GGA-PBEsol predicts that Li$_{2}$CaOSe [P4/mmm] has an electron effective mass of 0.38 m_e.

HSE gives Li$_{5}$NI$_{2}$ [Immm] an electron effective mass of 0.43 m_e.

TM gives AgMnAlTe$_{3}$ [Cm] (remark: not the ground state; doubtful) an electron effective mass of 0.66 m_e.

r²SCAN predicts that ZnAlAsSe [R3m] has an electron effective mass of 0.14 m_e.

r²SCAN predicts that RbHgBiBrCl$_{5}$ [P1] has an electron effective mass of 1.09 m_e.

r2SCAN+D3(BJ) predicts that Na$_{2}$TeI$_{6}$ [P-31m] (remark: doubtful: two programs disagree under rVV10) has an electron effective mass of 0.75 m_e.

BEEF-vdW predicts that Pb$_{2}$Sn$_{2}$SSe$_{3}$ [Pmm2] (remark: doubtful: the gap is so narrow that the bands may be inverted) has an electron effective mass of 0.11 m_e.

r2SCAN+SOC gives SnPb3Se3Te [R3m] an electron effective mass of 0.57 m_e.

MGGAC gives AgLi$_{2}$LaP$_{2}$ [P-3m1] an electron effective mass of 0.27 m_e.

GGA-PBEsol predicts that Cs$_{2}$KH$_{6}$N$_{3}$ [Cm] has an electron effective mass of 0.40 m_e.

r²SCAN gives elpasolite-type Rb$_{2}$NaAlF$_{6}$ an electron effective mass of 0.49 m_e.

r²SCAN gives MgTiO$_{3}$ [Cmcm] an electron effective mass of 1.21 m_e.